When HfZrSiGeO8 [I-4m2, no. 119] is calculated with DFT (PBEsol) (remark: doubtful: it includes the strain energy of another functional's geometry), the ΔH_mix relative to HfZrSi2O8 (I-4m2) and HfZrGe2O8 (I-4m2) is 6.108 meV atom⁻¹.